Simulation summary

LDA predicts that a neutral S vacancy (V_S) (next to 4 Cd and 2 Pb) in monoclinic Cd4PbS5 (space group No. 12) (30-atom host supercell) has a calculated maximum bandgap in the neighbourhood of the Fermi energy of 0.207 eV and a calculated E_gap (HOMO-LUMO) of 0.207 eV.

HSEsol predicts that a neutral Sc vacancy (V_Sc) in rhombohedral AlScO3 (space group No. 148) (40-atom host supercell) has a calculated maximum bandgap in the neighbourhood of the Fermi energy of 5.077 eV, a calculated E_gap (HOMO-LUMO) of 0.327 eV, a total magnetic moment per cell of 3 Bohr magnetons and a largest on-site spin moment of 0.578 Bohr magnetons.

PBE gives a neutral N vacancy (site 5 of 8) in SiGe5N8 (space group Pm) (28-atom cell) a calculated maximum bandgap in the neighbourhood of the Fermi energy of 0.439 eV and a calculated E_gap (HOMO-LUMO) of 0.000 eV.

PBE0 predicts that trigonal Zn2Cd3MgO6 (space group No. 156) has a calculated maximum bandgap in the neighbourhood of the Fermi energy of 1.647 eV and a calculated E_gap (HOMO-LUMO) of 1.647 eV.